Relaxed structures from a DFT study of Mn on Cd's site in Mg3CdTe4 (P-43m)

They can include metastable forms and reference structures, such as a clean host or a free molecule. Learned potentials proposed many of the starting structures, and made any amorphous part.

A periodic cell (Cd5Mg18MnTe24, charge -3), relaxed in DD-RSH-CAM:
48
Lattice="6.4584 -6.4584 6.4584 6.4584 -6.4584 -6.4584 6.4584 12.9167 0" pbc="T T T"
Mn 12.838 6.424 -6.407
Te 8.004 -4.903 -4.889
Te 11.234 -1.698 -4.821
Te 8.105 1.668 -4.822
Te 11.317 4.829 -4.834
Mg 9.648 -6.439 -3.295
Mg 6.453 -3.273 -3.282
Mg 9.686 -0.005 -3.26
Mg 9.706 6.432 -3.271
Mg 12.931 3.233 -3.245
Te 8.163 -8.159 -1.697
Te 11.251 -4.796 -1.699
Te 8.093 -1.652 -1.678
Te 14.563 -1.637 -1.654
Te 8.106 4.772 -1.69
Te 11.204 8.164 -1.699
Te 4.796 1.617 -1.647
Te 11.283 1.617 -1.647
Cd 12.9 6.449 -0.052
Mg 9.739 -9.74 -0.045
Cd 12.877 -6.51 0
Mg 9.68 -3.242 -0.016
Mg 16.18 -3.2 0.01
Cd 6.444 -0.03 -0.024
Cd 12.936 -0.01 0.009
Mg 3.163 3.163 0.018
Mg 9.685 3.222 -0.006
Cd 6.472 6.481 0.009
Mg 9.622 9.739 -0.046
Te 4.81 -1.654 1.621
Te 11.267 -1.643 1.632
Te 8.08 1.625 1.62
Te 14.556 1.651 1.631
Te 11.206 -8.14 1.699
Te 8.114 -4.782 1.662
Te 11.242 4.77 1.671
Te 8.154 8.128 1.693
Mg 6.432 -3.264 3.237
Mg 12.905 -3.251 3.224
Mg 9.679 0.002 3.23
Mg 6.451 3.233 3.217
Mg 9.603 -6.503 3.273
Mg 12.939 3.269 3.252
Mg 9.75 6.491 3.27
Te 8.116 -1.685 4.771
Te 11.253 1.675 4.77
Te 4.914 -4.89 4.884
Te 14.436 4.899 4.904

A periodic cell (Cd5Mg18MnTe24, charge -3, net moment 4 μB), relaxed in DD-RSH-CAM:
48
Lattice="6.4584 -6.4584 6.4584 6.4584 -6.4584 -6.4584 6.4584 12.9167 0" pbc="T T T"
Te 8.029 -4.872 -4.858
Te 11.2 -1.723 -4.791
Te 8.14 1.733 -4.798
Te 11.323 4.852 -4.847
Mg 9.701 -6.447 -3.258
Mg 6.416 -3.213 -3.268
Mg 9.667 0.003 -3.271
Mg 9.675 6.455 -3.251
Mg 12.897 -3.227 -3.23
Mg 6.448 3.217 -3.221
Mg 12.937 3.209 -3.244
Te 8.217 -8.21 -1.751
Te 11.248 -4.791 -1.669
Te 4.701 -4.698 -1.736
Te 8.1 -1.663 -1.687
Te 11.27 1.634 -1.675
Te 8.132 4.775 -1.687
Te 14.547 -1.628 -1.639
Te 4.828 1.6 -1.619
Cd 12.882 6.412 -0.146
Cd 12.937 -6.492 0.024
Mg 9.665 -3.244 0.004
Mg 16.177 -3.185 -0.027
Cd 6.496 -0.037 0.013
Cd 12.88 -0.026 0.01
Mg 3.193 3.173 -0.017
Mg 9.701 3.227 -0.009
Mg 16.152 3.197 0.014
Cd 6.454 6.422 0.027
Mg 9.643 9.71 0.008
Te 8.094 -4.819 1.629
Te 4.819 -1.653 1.637
Te 14.516 1.64 1.641
Te 8.095 1.656 1.643
Te 11.184 -8.104 1.699
Te 11.247 -1.664 1.659
Te 11.235 4.778 1.668
Te 8.147 8.094 1.691
Mg 6.497 -3.249 3.201
Mg 9.675 -0.003 3.22
Mg 12.846 3.226 3.235
Mg 9.625 -6.437 3.265
Mg 9.728 6.432 3.27
Te 8.132 -1.7 4.763
Te 11.25 1.646 4.807
Te 4.881 -4.834 4.86
Te 14.465 4.833 4.854
Mn 12.893 6.444 6.445

A periodic cell (Cd5Mg18MnTe24, charge +3, net moment 4 μB), relaxed in DD-RSH-CAM:
48
Lattice="6.4584 -6.4584 6.4584 6.4584 -6.4584 -6.4584 6.4584 12.9167 0" pbc="T T T"
Te 8.134 -4.89 -4.898
Te 11.227 4.916 -4.907
Te 11.28 -1.652 -4.822
Te 8.083 1.66 -4.824
Mg 6.407 -3.264 -3.288
Mg 9.681 -0.004 -3.255
Mg 12.954 3.264 -3.294
Mg 9.738 -6.521 -3.232
Mg 6.469 3.262 -3.225
Mg 9.633 6.525 -3.219
Te 4.846 -4.842 -1.659
Te 11.239 -4.822 -1.651
Te 8.101 -1.701 -1.704
Te 11.267 1.703 -1.708
Te 14.527 4.84 -1.668
Te 14.475 -1.615 -1.629
Te 4.896 1.616 -1.627
Te 8.126 4.827 -1.645
Te 1.711 -1.584 -1.538
Te 17.659 1.585 -1.528
Mg 16.076 -3.232 -0.058
Mg 3.296 3.234 -0.062
Cd 6.459 -6.46 0.01
Cd 12.903 -6.42 -0.007
Mg 3.32 -3.287 0.018
Mg 9.665 -3.245 0.022
Cd 6.52 -0.06 -0.002
Cd 12.855 0.052 -0.007
Mg 9.705 3.245 0.018
Mg 16.051 3.288 0.025
Cd 6.476 6.415 -0.003
Te 11.261 -8.089 1.627
Te 11.257 -1.616 1.636
Te 8.111 1.624 1.637
Te 8.112 8.098 1.632
Te 8.094 -4.848 1.664
Te 4.884 -1.707 1.687
Te 14.484 1.699 1.683
Te 11.279 4.846 1.664
Mg 9.741 -6.409 3.228
Mg 6.45 3.204 3.23
Mg 9.637 6.405 3.23
Mg 6.534 -3.278 3.295
Mg 9.683 -0.004 3.267
Mg 12.841 3.271 3.292
Te 8.088 -1.632 4.868
Te 11.28 1.633 4.871
Mn 6.467 -6.464 6.406

A periodic cell (Cd5Mg18MnTe24, charge +3, net moment 2 μB), relaxed in DD-RSH-CAM:
48
Lattice="6.4584 -6.4584 6.4584 6.4584 -6.4584 -6.4584 6.4584 12.9167 0" pbc="T T T"
Te 11.258 4.866 -4.862
Te 8.112 -4.814 -4.83
Te 11.298 -1.62 -4.808
Mg 6.44 -3.24 -3.256
Mg 9.65 -0.046 -3.261
Mg 12.97 3.242 -3.271
Mg 9.697 -6.542 -3.237
Mg 9.653 6.498 -3.245
Te 11.242 -4.81 -1.655
Te 8.067 -1.647 -1.654
Te 11.216 1.697 -1.719
Te 8.082 4.854 -1.656
Te 11.28 8.088 -1.661
Te 1.635 -1.628 -1.576
Te 14.511 -1.613 -1.631
Te 4.84 1.637 -1.633
Te 14.531 4.821 -1.631
Te 17.763 1.601 -1.53
Cd 12.919 -6.513 0.004
Mg 3.273 -3.252 -0.012
Mg 9.636 -3.245 -0.004
Mg 16.14 -3.227 -0.038
Mn 0.08 -0.032 0.03
Cd 6.473 -0.004 -0.011
Cd 12.895 0.012 -0.012
Mg 3.286 3.232 -0.007
Mg 16.111 3.241 0.015
Mg 9.657 3.266 -0.019
Cd 6.474 6.479 -0.001
Cd 12.892 6.465 -0.019
Te 11.251 -8.087 1.633
Te 14.511 -4.778 1.606
Te 11.231 -1.621 1.599
Te 8.106 1.641 1.646
Te 14.498 1.659 1.619
Te 8.082 -4.862 1.664
Te 4.865 -1.685 1.672
Te 11.279 4.817 1.665
Te 8.142 8.095 1.657
Mg 12.898 -3.19 3.226
Mg 9.701 0.011 3.238
Mg 6.477 3.221 3.222
Mg 9.7 -6.464 3.258
Mg 6.517 -3.265 3.284
Mg 12.922 3.238 3.263
Mg 9.699 6.431 3.263
Te 8.118 -1.625 4.846
Te 11.283 1.643 4.839

A periodic cell (Cd5Mg18MnTe24, charge -3, net moment 4 μB), relaxed in DD-RSH-CAM:
48
Lattice="6.4584 -6.4584 6.4584 6.4584 -6.4584 -6.4584 6.4584 12.9167 0" pbc="T T T"
Te 8.048 -4.856 -4.849
Te 11.213 -1.708 -4.782
Te 8.141 1.73 -4.785
Te 11.324 4.854 -4.845
Mg 9.68 0.01 -3.252
Mg 9.696 -6.445 -3.241
Mg 6.434 -3.226 -3.238
Mg 12.908 -3.225 -3.228
Mg 12.933 3.229 -3.227
Mg 9.684 6.461 -3.248
Te 8.18 -8.169 -1.706
Te 11.253 -4.786 -1.667
Te 4.742 -4.74 -1.695
Te 8.104 -1.655 -1.674
Te 11.277 1.646 -1.659
Te 8.136 4.783 -1.69
Te 14.561 -1.629 -1.642
Te 4.826 1.623 -1.624
Cd 12.914 6.443 -0.077
Cd 12.935 -6.477 0.034
Mg 3.207 -3.205 0.009
Mg 9.678 -3.23 0.001
Mg 16.17 -3.195 -0.016
Cd 6.493 -0.012 0.011
Cd 12.896 -0.021 0.009
Mg 3.206 3.198 -0.012
Mg 9.695 3.233 -0.005
Mg 16.156 3.213 0.014
Cd 6.469 6.442 0.031
Te 8.107 -4.795 1.648
Te 4.82 -1.643 1.645
Te 14.535 1.653 1.645
Te 11.205 -8.118 1.712
Te 11.248 -1.65 1.661
Te 8.107 1.662 1.652
Te 11.253 4.794 1.658
Te 8.154 8.13 1.708
Mg 6.486 -3.235 3.22
Mg 12.908 -3.224 3.235
Mg 9.682 0.007 3.234
Mg 12.872 3.236 3.235
Mg 9.647 -6.435 3.264
Mg 9.721 6.445 3.259
Te 8.126 -1.685 4.778
Te 11.257 1.665 4.803
Te 4.87 -4.829 4.857
Te 14.494 4.839 4.853
Mn 12.91 6.458 6.451
